[r2SCAN meta-GGA] YHfCoAs2 in P63mc: 4d orbital population per Y atom (occupied states) = 2.2, 5d orbital population per Hf atom (occupied states) = 3.1, VBM-referenced center of mass of the occupied Hf 5d partial DOS = -3.38 eV, 3d orbital population per Co atom (occupied states) = 8.0, VBM-referenced center of mass of the occupied Co 3d partial DOS = -2.02 eV, 4s orbital population per As atom (occupied states) = 1.5
[r2SCAN+U] Mg3Fe3O8 in R-3m: abs. cross section per particle volume (small sphere in water, 400–700 nm) = 5.0 μm²/μm³, abs. cross section per particle volume (small sphere in water, 700–1350 nm) = 5.9 μm²/μm³